Task: estimate the r2SCAN+rVV10 result for AuCl (Cmme).
Answer: phonon frequency with the largest IR intensity 269 cm⁻¹, maximum IR mode intensity 29 km/mol per formula unit, volume-normalised total infrared band strength 1.32 km/mol per Å³, ratio of strongest-line to total infrared intensity (I_max/I_tot) 45 % and highest zone-centre vibrational wavenumber excluding the longitudinal-optical (LO) shift 322 cm⁻¹

Q: What does PBEsol+U give for tetragonal U4K3O12 (P4mm, no. 99) (remark: with a line 96% as strong at 422 cm⁻¹)?
A: The phonon frequency with the largest IR intensity is 492 cm⁻¹.

Q: What does r2SCAN+rVV10 give for monoclinic BePO3F (P2_1, no. 4)?
A: The phonon frequency with the largest IR intensity is 992 cm⁻¹, the maximum IR mode intensity is 432 km/mol per formula unit, the volume-normalised total infrared band strength is 58.15 km/mol per Å³, the ratio of strongest-line to total infrared intensity (I_max/I_tot) is 11 % and the highest zone-centre vibrational wavenumber excluding the longitudinal-optical (LO) shift is 1240 cm⁻¹.

Q: What does r2SCAN+rVV10 give for RbK3Pt2Te4 (Pmm2)?
A: The phonon frequency with the largest IR intensity is 132 cm⁻¹, the maximum IR mode intensity is 110 km/mol per formula unit, the volume-normalised total infrared band strength is 1.81 km/mol per Å³, the ratio of strongest-line to total infrared intensity (I_max/I_tot) is 19 % and the highest zone-centre vibrational wavenumber excluding the longitudinal-optical (LO) shift is 184 cm⁻¹.